Calculated properties

Formula & Space group & Method & Enthalpy of formation [eV per atom] \\
\hline
SnTiBr6 & Fm-3m & rSCAN & -1.14 \\